Calculated properties

Crystal & Space group & Functional & Bulk modulus B [GPa] \\
\hline
La3AlB & Pm-3m & PET-OMat-S (machine-learned potential) & 45 \\
NaInBr4 & P3m1 & DFT (LDA) & 32 \\